DFT results

We ran r²SCAN with half a core hole on an O atom (of a hydroxyl; neighbours In at 2.05 Å (which has 6 O), In at 2.12 Å (6 O); H at 0.978 Å; 0.98 Å from the defect) at interstitial H (charge +1; as a hydroxyl; nearest metals Ga at 2.3 Å, In at 2.5 Å, Zn at 2.5 Å, In at 2.8 Å and In at 3.4 Å) in InGaZnO4 with an amorphous structure (1 eV broadening, energy scale calibrated to ZnO's measured peak) (remark: such values missed their lab check; a learned potential made the glass; includes a lasting rearrangement of the glass) and found that its onset of the O K-edge absorption (where the cross-section reaches 0.25 Mb) is 533.45 eV, its centroid of the O K-edge absorption (over 528 to 548 eV) is 540.24 eV, its peak energy of the O K-edge absorption (1st of 2 peaks) is 535.3 eV and its peak energy of the O K-edge absorption (2nd of 2 peaks) is 540.2 eV.
When an O atom (of a hydroxyl; neighbours Zn at 1.99 Å (which has 4 O), Ga at 2.05 Å (6 O), Zn at 2.08 Å (5 O); H at 0.969 Å; 0.97 Å from the defect) at interstitial H (charge +1; as a hydroxyl; nearest metals Zn at 2.3 Å, Ga at 2.5 Å, Zn at 2.5 Å, In at 2.7 Å and Ga at 2.9 Å) in amorphous indium gallium zinc oxide with an atomic ratio of In:Ga:Zn = 2:1:2 (1 eV broadening, energy scale calibrated to ZnO's measured peak) is calculated with r²SCAN with half a core hole (remark: such values missed their lab check; a learned potential made the glass), the onset of the O K-edge absorption (where the cross-section reaches 0.25 Mb) is 534.31 eV, the centroid of the O K-edge absorption (over 528 to 548 eV) is 540.42 eV, the peak energy of the O K-edge absorption (1st of 2 peaks) is 537.5 eV and the peak energy of the O K-edge absorption (2nd of 2 peaks) is 540.4 eV.
When an O atom (of a hydroxyl; neighbours Ga at 1.84 Å (which has 4 O), Zn at 2.08 Å (4 O); H at 0.981 Å; 0.98 Å from the defect) at interstitial H (charge +1; as a hydroxyl; nearest metals Ga at 2.4 Å, Zn at 2.5 Å, Ga at 3.0 Å, Ga at 3.1 Å and Ga at 3.2 Å) in amorphous Ga-Zn oxide (Ga:Zn = 5:1) (1 eV broadening, energy scale calibrated to ZnO's measured peak) is calculated with r²SCAN with half a core hole (remark: such values missed their lab check; a learned potential made the glass), the onset of the O K-edge absorption (where the cross-section reaches 0.25 Mb) is 534.25 eV, the centroid of the O K-edge absorption (over 528 to 548 eV) is 539.98 eV, the peak energy of the O K-edge absorption (1st of 3 peaks) is 535.9 eV, the peak energy of the O K-edge absorption (2nd of 3 peaks) is 538.6 eV and the peak energy of the O K-edge absorption (3rd of 3 peaks) is 542.6 eV.
When an O atom (neighbours Ga at 1.86 Å (which has 4 O), Ga at 1.91 Å (5 O), Zn at 1.94 Å (4 O)) in amorphous Ga-Zn oxide (Ga:Zn = 1:2) (defect-free, quenched sample 6, 1 eV broadening, energy scale calibrated to ZnO's measured peak) is calculated with r²SCAN with a full core hole (remark: such values missed their lab check; a learned potential made the glass), the onset of the O K-edge absorption (where the cross-section reaches 0.25 Mb) is 532.65 eV, the centroid of the O K-edge absorption (over 528 to 548 eV) is 538.66 eV, the peak energy of the O K-edge absorption (1st of 2 peaks) is 534.9 eV and the peak energy of the O K-edge absorption (2nd of 2 peaks) is 537.0 eV.
When an O atom (neighbours Ga at 1.80 Å (which has 4 O), Zn at 1.91 Å (4 O), Zn at 1.92 Å (4 O)) in amorphous indium gallium zinc oxide with an atomic ratio of In:Ga:Zn = 1:3:6 (defect-free, quenched sample 6, 1 eV broadening, energy scale calibrated to ZnO's measured peak) is calculated with LAK with a full core hole on r²SCAN geometries (remark: such values missed their lab check; a learned potential made the glass), the onset of the O K-edge absorption (where the cross-section reaches 0.25 Mb) is 532.28 eV, the centroid of the O K-edge absorption (over 528 to 548 eV) is 538.68 eV, the peak energy of the O K-edge absorption (1st of 4 peaks) is 534.0 eV, the peak energy of the O K-edge absorption (2nd of 4 peaks) is 536.3 eV, the peak energy of the O K-edge absorption (3rd of 4 peaks) is 540.0 eV and the peak energy of the O K-edge absorption (4th of 4 peaks) is 547.1 eV.
When an O atom (neighbours Ga at 1.83 Å (which has 4 O), Ga at 1.84 Å (4 O), Zn at 1.96 Å (4 O)) in amorphous gallium zinc oxide with an atomic Ga:Zn ratio of 1:5 (defect-free, quenched sample 4, 1 eV broadening, energy scale calibrated to ZnO's measured peak) is calculated with r²SCAN with half a core hole (remark: such values missed their lab check; a learned potential made the glass), the onset of the O K-edge absorption (where the cross-section reaches 0.25 Mb) is 532.42 eV, the centroid of the O K-edge absorption (over 528 to 548 eV) is 539.39 eV, the peak energy of the O K-edge absorption (1st of 2 peaks) is 534.5 eV and the peak energy of the O K-edge absorption (2nd of 2 peaks) is 538.5 eV.
We ran LAK with a full core hole on r²SCAN geometries on an O atom (neighbours Ga at 1.87 Å (which has 5 O), Zn at 1.87 Å (3 O), Zn at 1.93 Å (4 O)) in amorphous gallium zinc oxide with an atomic Ga:Zn ratio of 2:1 (defect-free, quenched sample 2, 1 eV broadening, energy scale calibrated to ZnO's measured peak) (remark: such values missed their lab check; a learned potential made the glass) and found that its onset of the O K-edge absorption (where the cross-section reaches 0.25 Mb) is 531.69 eV, its centroid of the O K-edge absorption (over 528 to 548 eV) is 538.82 eV, its peak energy of the O K-edge absorption (1st of 3 peaks) is 534.4 eV, its peak energy of the O K-edge absorption (2nd of 3 peaks) is 536.7 eV and its peak energy of the O K-edge absorption (3rd of 3 peaks) is 541.0 eV.
When an O atom (neighbours Zn at 1.97 Å (which has 4 O), Zn at 1.98 Å (4 O), Zn at 1.99 Å (4 O), In at 2.10 Å (5 O); 3.58 Å from the defect) at an O vacancy (charge +2; the missing O was bonded to 1 In and 2 Zn; nearest metals In at 2.1 Å, Zn at 2.3 Å, Zn at 2.4 Å, Zn at 3.1 Å and Zn at 3.1 Å) in amorphous In-Zn oxide (In:Zn = 1:5) (1 eV broadening, energy scale calibrated to ZnO's measured peak) is calculated with LAK with a full core hole on r²SCAN geometries (remark: such values missed their lab check; a learned potential made the glass), the onset of the O K-edge absorption (where the cross-section reaches 0.25 Mb) is 531.89 eV, the centroid of the O K-edge absorption (over 528 to 548 eV) is 538.65 eV, the peak energy of the O K-edge absorption (1st of 2 peaks) is 534.0 eV and the peak energy of the O K-edge absorption (2nd of 2 peaks) is 537.8 eV.
When an O atom (neighbours Ga at 1.79 Å (which has 4 O), Ga at 1.87 Å (4 O), Ga at 2.08 Å (5 O)) in amorphous indium gallium oxide with an atomic In:Ga ratio of 1:2 (defect-free, quenched sample 4, 1 eV broadening, energy scale calibrated to ZnO's measured peak) is calculated with r²SCAN with half a core hole (remark: such values missed their lab check; a learned potential made the glass), the onset of the O K-edge absorption (where the cross-section reaches 0.25 Mb) is 532.64 eV, the centroid of the O K-edge absorption (over 528 to 548 eV) is 539.61 eV, the peak energy of the O K-edge absorption (1st of 3 peaks) is 536.1 eV, the peak energy of the O K-edge absorption (2nd of 3 peaks) is 540.1 eV and the peak energy of the O K-edge absorption (3rd of 3 peaks) is 544.0 eV.
We ran r²SCAN with a full core hole on the O atom (of those within 4 Å) whose 1s level changes most at an O vacancy (charge 0) in amorphous indium gallium oxide with an atomic In:Ga ratio of 2:1 (remark: such values missed their lab check; a learned potential made the glass; some sites may ionize in a larger cell; some sites aren't minima in HSE06; some sites include a lasting rearrangement of the glass) and found that its onset of the O K-edge absorption (where the cross-section reaches 0.25 Mb, with 1 eV broadening, calibrated to ZnO's measured peak, mean over 29 sites) is 531.61 eV, its onset of the O K-edge absorption (where the cross-section reaches 0.25 Mb, with 1 eV broadening, calibrated to ZnO's measured peak, lowest of 29 sites) is 530.94 eV, its onset of the O K-edge absorption (where the cross-section reaches 0.25 Mb, with 1 eV broadening, calibrated to ZnO's measured peak, highest of 29 sites) is 532.77 eV, its scatter (1σ) of the onset of the O K-edge absorption (over 29 sites) is 0.46 eV, its onset of the O K-edge absorption (where the cross-section reaches 0.25 Mb, with 1 eV broadening, calibrated to ZnO's measured peak, mean over the 4 sites where it's bonded to 2 In and 1 Ga) is 531.25 eV and its onset of the O K-edge absorption (where the cross-section reaches 0.25 Mb, with 1 eV broadening, calibrated to ZnO's measured peak, mean over the 6 sites where it's bonded to 2 In and 2 Ga) is 531.89 eV.
We ran r²SCAN with a full core hole on an O atom (neighbours Ga at 1.88 Å (which has 4 O), Ga at 1.95 Å (5 O), Ga at 1.95 Å (4 O); 3.85 Å from the defect) at an O vacancy (charge 0; the missing O was bonded to 2 Ga and 1 Zn; nearest metals Ga at 1.5 Å, Ga at 1.6 Å, Zn at 2.7 Å, Ga at 3.0 Å and Ga at 3.5 Å) in amorphous indium gallium zinc oxide with an atomic ratio of In:Ga:Zn = 1:4:1 (1 eV broadening, energy scale calibrated to ZnO's measured peak) (remark: such values missed their lab check; a learned potential made the glass) and found that its onset of the O K-edge absorption (where the cross-section reaches 0.25 Mb) is 532.86 eV, its centroid of the O K-edge absorption (over 528 to 548 eV) is 538.39 eV, its peak energy of the O K-edge absorption (1st of 2 peaks) is 534.2 eV and its peak energy of the O K-edge absorption (2nd of 2 peaks) is 544.8 eV.
We ran LAK with a full core hole on r²SCAN geometries on an O atom (neighbours Ga at 1.77 Å (which has 4 O), Ga at 1.79 Å (4 O)) in amorphous indium gallium oxide with an atomic In:Ga ratio of 1:1 (defect-free, quenched sample 8, 1 eV broadening, energy scale calibrated to ZnO's measured peak) (remark: such values missed their lab check; a learned potential made the glass) and found that its onset of the O K-edge absorption (where the cross-section reaches 0.25 Mb) is 531.73 eV, its centroid of the O K-edge absorption (over 528 to 548 eV) is 538.51 eV, its peak energy of the O K-edge absorption (1st of 2 peaks) is 536.0 eV and its peak energy of the O K-edge absorption (2nd of 2 peaks) is 539.5 eV.
We ran r²SCAN with a full core hole on an O atom (neighbours Zn at 2.08 Å (which has 5 O), In at 2.10 Å (6 O), In at 2.14 Å (6 O), In at 2.30 Å (6 O)) in amorphous indium gallium zinc oxide with an atomic ratio of In:Ga:Zn = 4:1:1 (defect-free, quenched sample 5, 1 eV broadening, energy scale calibrated to ZnO's measured peak) (remark: such values missed their lab check; a learned potential made the glass) and found that its onset of the O K-edge absorption (where the cross-section reaches 0.25 Mb) is 531.72 eV, its centroid of the O K-edge absorption (over 528 to 548 eV) is 538.24 eV, its peak energy of the O K-edge absorption (1st of 2 peaks) is 533.6 eV and its peak energy of the O K-edge absorption (2nd of 2 peaks) is 538.8 eV.
We ran r²SCAN with half a core hole on an O atom (neighbours Zn at 1.89 Å (which has 4 O), Zn at 1.96 Å (4 O), In at 2.14 Å (5 O); 2.31 Å from the defect) at an O vacancy (charge +2; the missing O was bonded to 2 In and 2 Zn; nearest metals Zn at 2.3 Å, In at 2.3 Å, In at 2.3 Å, Zn at 2.8 Å and Zn at 3.2 Å) in amorphous indium gallium zinc oxide with an atomic ratio of In:Ga:Zn = 1:1:2 (1 eV broadening, energy scale calibrated to ZnO's measured peak) (remark: such values missed their lab check; a learned potential made the glass) and found that its onset of the O K-edge absorption (where the cross-section reaches 0.25 Mb) is 530.92 eV, its centroid of the O K-edge absorption (over 528 to 548 eV) is 538.65 eV, its peak energy of the O K-edge absorption (1st of 6 peaks) is 533.1 eV, its peak energy of the O K-edge absorption (2nd of 6 peaks) is 535.0 eV, its peak energy of the O K-edge absorption (3rd of 6 peaks) is 537.0 eV and its peak energy of the O K-edge absorption (4th of 6 peaks) is 539.8 eV.
We ran LAK with a full core hole on r²SCAN geometries on an O atom (neighbours Ga at 1.85 Å (which has 5 O), In at 2.08 Å (6 O), In at 2.15 Å (6 O)) in amorphous In-Ga-Zn oxide (In:Ga:Zn = 3:2:1) (defect-free, quenched sample 7, 1 eV broadening, energy scale calibrated to ZnO's measured peak) (remark: such values missed their lab check; a learned potential made the glass) and found that its onset of the O K-edge absorption (where the cross-section reaches 0.25 Mb) is 531.25 eV, its centroid of the O K-edge absorption (over 528 to 548 eV) is 538.63 eV, its peak energy of the O K-edge absorption (1st of 3 peaks) is 533.8 eV, its peak energy of the O K-edge absorption (2nd of 3 peaks) is 539.2 eV and its peak energy of the O K-edge absorption (3rd of 3 peaks) is 547.2 eV.
When an O atom (neighbours Ga at 1.87 Å (which has 4 O), Ga at 1.89 Å (4 O), In at 2.11 Å (5 O); 2.23 Å from the defect) at an O vacancy (charge 0; the missing O was bonded to 3 Ga; nearest metals Ga at 1.5 Å, Ga at 1.6 Å, Ga at 2.3 Å, In at 3.1 Å and Ga at 3.4 Å) in amorphous indium gallium oxide with an atomic In:Ga ratio of 1:5 (1 eV broadening, energy scale calibrated to ZnO's measured peak) is calculated with r²SCAN with a full core hole (remark: such values missed their lab check; a learned potential made the glass), the onset of the O K-edge absorption (where the cross-section reaches 0.25 Mb) is 532.11 eV, the centroid of the O K-edge absorption (over 528 to 548 eV) is 538.80 eV, the peak energy of the O K-edge absorption (1st of 5 peaks) is 533.0 eV, the peak energy of the O K-edge absorption (2nd of 5 peaks) is 534.4 eV, the peak energy of the O K-edge absorption (3rd of 5 peaks) is 536.4 eV and the peak energy of the O K-edge absorption (4th of 5 peaks) is 543.0 eV.
When an O atom (neighbours Zn at 1.98 Å (which has 4 O), Zn at 2.00 Å (4 O), Zn at 2.16 Å (4 O), In at 2.20 Å (5 O); 1.61 Å from the defect) at an O vacancy (charge +2; the missing O was bonded to 1 In and 3 Zn; nearest metals Zn at 1.8 Å, Zn at 2.0 Å, In at 2.7 Å, Zn at 2.7 Å and In at 3.3 Å) in amorphous indium zinc oxide with an atomic In:Zn ratio of 2:1 (1 eV broadening, energy scale calibrated to ZnO's measured peak) is calculated with r²SCAN with half a core hole (remark: such values missed their lab check; a learned potential made the glass), the onset of the O K-edge absorption (where the cross-section reaches 0.25 Mb) is 531.59 eV, the centroid of the O K-edge absorption (over 528 to 548 eV) is 538.22 eV, the peak energy of the O K-edge absorption (1st of 2 peaks) is 535.2 eV and the peak energy of the O K-edge absorption (2nd of 2 peaks) is 536.9 eV.
When an O atom (neighbours Zn at 1.93 Å (which has 4 O), In at 2.08 Å (5 O), In at 2.09 Å (5 O)) in amorphous indium gallium zinc oxide with an atomic ratio of In:Ga:Zn = 3:1:1 (defect-free, quenched sample 8, 1 eV broadening, energy scale calibrated to ZnO's measured peak) is calculated with r²SCAN with a full core hole (remark: such values missed their lab check; a learned potential made the glass), the onset of the O K-edge absorption (where the cross-section reaches 0.25 Mb) is 531.35 eV, the centroid of the O K-edge absorption (over 528 to 548 eV) is 538.56 eV, the peak energy of the O K-edge absorption (1st of 4 peaks) is 533.3 eV, the peak energy of the O K-edge absorption (2nd of 4 peaks) is 536.8 eV, the peak energy of the O K-edge absorption (3rd of 4 peaks) is 540.3 eV and the peak energy of the O K-edge absorption (4th of 4 peaks) is 545.4 eV.